Simulation summary

compound & space group & system & method & theoretical energy gap [eV] \\
\hline
Tl3TeBr & C2/m & - & rVV10 & 0.33 \\
orthorhombic Ga$_3$AlP$_2$Sb$_2$ & Cmm2 & +1.5% uniaxial strain parallel to [001] & WC & 0.18 \\